In the lab, As2Te3 (C2/m) shows a cohesive energy of 2.64 eV per atom (heats of formation). In the lab, As2Te3 (monoclinic, C2/m) shows a density of 6 g/cm³ (single crystal, 293 K). r²SCAN+rVV10 gives beta′-As2Te3 in P21/m a theoretical density of 6.18 g/cm^3, an E_hull (compound itself excluded from the hull) of 16 meV atom⁻¹ and an atomization energy per atom of 2.72 eV/atom.

Measurements on GeSeS (β) find a density of 3.6 g/cm³ (phase obtained by shock compression). r2SCAN predicts that monoclinic GeSeS in P2_1/c has a theoretical density of 3.70 g/cm^3, an E_hull (compound itself excluded from the hull) of 8 meV atom⁻¹ and an atomization energy per atom of 3.47 eV/atom.

r2SCAN gives orthorhombic Sn2Ga2Se5 in Pna2_1 a theoretical density of 5.17 g/cm^3, an E_hull (compound itself excluded from the hull) of -3 meV atom⁻¹ and an atomization energy per atom of 3.36 eV/atom.

r2SCAN gives orthorhombic RuSrSi2 in Cmcm a theoretical density of 5.18 g/cm^3, an E_hull (compound itself excluded from the hull) of 139 meV atom⁻¹, an atomization energy per atom of 4.85 eV/atom and a DOS(EF) of 0.56 per eV per atom.

r2SCAN predicts that orthorhombic Cu3Se2S in Cmcm has a theoretical density of 5.71 g/cm^3, an E_hull (compound itself excluded from the hull) of -6 meV atom⁻¹, an atomization energy per atom of 3.52 eV/atom and a DOS(EF) of 0.32 per eV per atom.

r2SCAN predicts that Ba4TiNb9O18 in P4/mmm has a theoretical density of 6.74 g/cm^3, an E_hull (compound itself excluded from the hull) of 5 meV atom⁻¹, an atomization energy per atom of 6.66 eV/atom and a DOS(EF) of 0.15 per eV per atom.

r2SCAN predicts that rhombohedral TlZnLi5 in R3m has a theoretical density of 4.19 g/cm^3, an E_hull (compound itself excluded from the hull) of 41 meV atom⁻¹, an atomization energy per atom of 1.82 eV/atom and a DOS(EF) of 0.36 per eV per atom.

optB86b-vdW gives SrTl2 in P63/mmc a theoretical density of 8.79 g/cm^3, an E_hull (compound itself excluded from the hull) of -10 meV atom⁻¹ and a DOS(EF) of 0.26 per eV per atom.

r2SCAN predicts that orthorhombic PtNbSi in Pnma has a theoretical density of 11.52 g/cm^3, an E_hull (compound itself excluded from the hull) of -109 meV atom⁻¹, an atomization energy per atom of 6.44 eV/atom and a DOS(EF) of 0.50 per eV per atom.

PBEsol gives monoclinic Ga7Au4Sc3 in C2/m a theoretical density of 9.56 g/cm^3, an E_hull (compound itself excluded from the hull) of 34 meV atom⁻¹ and a DOS(EF) of 0.33 per eV per atom.

r2SCAN gives orthorhombic NiCoMg in Cmcm a theoretical density of 6.01 g/cm^3, an E_hull (compound itself excluded from the hull) of 33 meV atom⁻¹, an atomization energy per atom of 3.75 eV/atom and a DOS(EF) of 0.55 per eV per atom.

r2SCAN predicts that orthorhombic Co2Cr in Cmcm has a theoretical density of 8.50 g/cm^3, an E_hull (compound itself excluded from the hull) of 242 meV atom⁻¹, an atomization energy per atom of 4.07 eV/atom and a DOS(EF) of 0.66 per eV per atom.